Computed values

crystal, symmetry, system, method, result
Si2H6S, No. 60, -, r2SCAN+rVV10 shifted to the HSE06 gap, onset of direct absorption at 1 per μm 5.66 eV; calculated onset above band gap 0.05 eV; onset of direct absorption at 10 per μm 5.88 eV; direct absorption at 589 nm 0.00 per μm; efficiency of an ideal solar cell 0.5 μm thick by direct absorption 0.0 %
Ni3Ti3GeSi2, No. 189, -, DFT (r2SCAN), quadrupole coupling size (Ni) 4.24 MHz; highest NQR line (Ni) 2.35 MHz; field gradient Vzz (Ge) -4.35 ×10²¹ V/m²; field gradient's asymmetry (Ge) 0.00; quadrupole coupling size (Ge) 20.6 MHz; highest NQR line (Ge) 3.44 MHz
PtPdLa, No. 63, -, DFT (r2SCAN), "electrons per atom (filled shells, La 5d) 2.0; band centre from the Fermi level (filled shells, La 5d) -2.94 eV; electrons per atom (filled shells, La 4f) 0.2; band centre from the Fermi level (filled shells, La 4f) -2.55 eV; electrons per atom (filled shells, Pd 4d) 9.2; band centre from the Fermi level (filled shells, Pd 4d) -3.33 eV"
Li4MgReO6, C2, -, hybrid DFT (HSE06), sizes of the largest moments within atomic spheres (Re) 0.43 μB
Sn2La8Ge, No. 12, -, DFT (r2SCAN), mean Bader basin volume (La) 30.1 Å³; mean Bader basin volume (Sn) 41.1 Å³; mean Bader basin volume (Ge) 33.9 Å³
Tl4Pa3NpO12, Im-3m, -, r2SCAN shifted to the HSE06 gap, refractive index at long wavelengths 2.19; electronic permittivity 4.81; refractive index at 589 nm 2.25; Abbe number 31; onset of direct absorption at 1 per μm 4.41 eV; calculated onset above band gap 1.24 eV
CsAgBr2, P4/nmm, -, r2SCAN+rVV10, bulk over shear modulus 3.72; longitudinal sound speed 2.36 km/s; transverse sound speed 1.05 km/s; mean sound speed 1.19 km/s; Debye temperature 108 K; minimum lattice thermal conductivity 0.23 W/(m K)
SnLa3Sb, No. 65, -, r2SCAN+rVV10, states at Fermi level with spin-orbit coupling 0.35 per eV per atom
Co4As3S5, R3, -, DFT (r2SCAN), plasma frequency 1.37 eV; rms Fermi velocity 1.87 ×10⁵ m/s; resistivity times mean free path 54.2 ×10⁻¹⁶ Ω m²; lowest plasma frequency 1.15 eV; highest plasma frequency 1.47 eV; resistivity times mean free path along best axis 49.5 ×10⁻¹⁶ Ω m²
Sr3Pt7B2, R-3m, -, DFT (r2SCAN), shear modulus 63.2 GPa; Young's modulus 165 GPa; Poisson ratio 0.30; density 13.1 g/cm³; hydrostatic bulk modulus 139 GPa; universal anisotropy index 0.34
IO3 (diiodine hexaoxide), No. 2, -, r2SCAN+rVV10, bulk over shear modulus 2.19; longitudinal sound speed 3.81 km/s; transverse sound speed 2.03 km/s; mean sound speed 2.27 km/s; Debye temperature 284 K; minimum lattice thermal conductivity 0.78 W/(m K)
PtCo4Fe3, No. 123, -, DFT (r2SCAN), states at the Fermi level 0.54 per eV per atom
CoV3Sb2P6O24, No. 1, antimony-121 Mössbauer spectra, DFT (r2SCAN), mean isomer shift against InSb -7.10 mm/s
AgBiO2, P21/m, -, hybrid DFT (HSE06), calculated least direct gap 2.79 eV; calculated band gap with spin-orbit coupling 2.40 eV; calculated least direct gap with spin-orbit coupling 2.62 eV
GdCsTe2, No. 166, -, r2SCAN+rVV10, distance to the next valence band of its spin 0.00 eV
YZr2Zn2, Cmcm, -, DFT (r2SCAN), unscreened plasma energy of free electrons 2.48 eV; least unscreened plasma energy over polarisations 1.70 eV; lowest plasmon 14.47 eV; sunlight absorbed by an opaque piece 43 %; daylight through a 10 nm film 20 %; width of hyperbolic range 0.00 eV
Zn4Mg8Ca, No. 139, -, DFT (r2SCAN), resistivity times mean free path along worst axis 16.9 ×10⁻¹⁶ Ω m²
MnWSc, No. 74, -, DFT (r2SCAN), formation energy 0.05 eV/atom
AuKCsH3, No. 194, -, DFT (r2SCAN), "electrons per atom (filled shells, Cs 5p) 6.0; band centre from the valence band top (filled shells, Cs 5p) -8.34 eV; electrons per atom (filled shells, K 3p) 6.0; band centre from the valence band top (filled shells, K 3p) -14.12 eV; electrons per atom (filled shells, Au 5d) 9.8; band centre from the valence band top (filled shells, Au 5d) -3.08 eV"
K3GaF6 (potassium hexafluorogallate), No. 148, -, DFT (r2SCAN), energy above hull 0.0 meV/atom; cohesive energy 4.13 eV/atom; density 3.09 g/cm³
NiCo3Y2P4, No. 115, -, DFT (r2SCAN), elastic constant (C11) 272 GPa; elastic constant (C12) 92.9 GPa; elastic constant (C13) 110 GPa; elastic constant (C33) 296 GPa; elastic constant (C44) 105 GPa; elastic constant (C66) 69.6 GPa
Ga7NiBa2, No. 115, -, DFT (r2SCAN), mean Bader basin volume (Ba) 25.7 Å³; mean Bader basin volume (Ni) 18.2 Å³; mean Bader basin volume (Ga) 20.8 Å³
AlBa2Te3O12, No. 166, -, DFT (r2SCAN), reflectance (450 nm) 10 %; reflectance (550 nm) 8 %; reflectance (633 nm) 6 %; reflectance (650 nm) 5 %
C14H20Cl4N2O4U, No. 2, -, r2SCAN+rVV10, "electrons per atom (filled shells, U 5f) 2.7; band centre from the valence band top (filled shells, U 5f) -1.84 eV; electrons per atom (filled shells, C 2p) 2.8; band centre from the valence band top (filled shells, C 2p) -5.00 eV; electrons per atom (filled shells, O 2p) 4.4; band centre from the valence band top (filled shells, O 2p) -3.10 eV"